At the r2SCAN+rVV10 level, a (110) slab of cesium silver bismuth chloride double perovskite shows a CO adsorption energy E_ads from the exchange-correlation functional used in this trial of -0.508 eV and a bond length of adsorbed CO of 1.130 angstrom.

At the DFT-r2SCAN level, CoRu3 in P6_3/mmc shows a mass density of 11.77 g/cm³, a formation energy ΔE_cp relative to the most competing phases of 128 meV per atom, an E_coh of 5.78 eV per atom and a total density of states (TDOS) at E_F of 0.99 per eV per atom.